{"formula": "LiCoTiNbO6", "sg": "R3", "case": "element: Li", "xc": "r2SCAN+U", "mean voltage of taking out all its Li [V]": 3.93}
{"formula": "Li2BaMnV2O8", "sg": "P-3", "xc": "r2SCAN+U", "mean voltage of taking out all its Li [V]": 3.48}